Simulation summary

| crystal | space group | functional | mean bond length at the F site for 2-fold coordination [Å] | mean bond length at the Cl site for 2-fold coordination [Å] |
|---|---|---|---|---|
| Pb₂Mg₂As₂O₈ClF | C2, #5 | HSE06 | 1.896 | 2.304 |